Crystal & Symmetry & Case & Method & Bulk elastic modulus [GPa] & lab value \\
\hline
NaCl-type CsF & - & pressure: 3 GPa & PBE & 35 & CsF (rock-salt, Fm-3m) at ambient pressure: bulk modulus 23.5 GPa \\
SrGaGeH & P3m1 & +1% (0001) biaxial strain & PBEsol & 49 & - \\
YTiGa & P4/nmm & - & r2SCAN & 78 & - \\
B2 BePd & - & - & r2SCAN & 187 & - \\